| formula | system | theory | remark | core-level Ni 2p3/2 binding-energy shift (relative to the substrate's own line) [eV] |
|---|---|---|---|---|
| bare NiSi(010), in the setting Pnma, whose b is the shortest axis | surface Ni atom (bonded to 4 Si, and to C of the adsorbate; level with the adsorbate-free surface's top heavy atom) beside reacted CF2 (split into CF (on Ni and Si) and F (on Si)), coverage 0.89 per nm² | RPBE ΔSCF on r²SCAN+rVV10 geometries | its lab check passed, but had no case like this; the thin slab distorts; the surface is metastable, as it has a lower form; other products may be lower | -0.69 |